r²SCAN gives AlPSeS3 (P1) an electron density-of-states effective mass of 0.86 m₀, a conduction-band effective DOS at room temperature of 2e+19 per cm³, an E<sub>CB2</sub> − E<sub>CB1</sub> of 1.26 eV, an effective hole mass of 1.4 m₀, a hole DOS effective mass of 1.7 m₀ and an effective density of states for holes at room temperature of 5.4e+19 per cm³.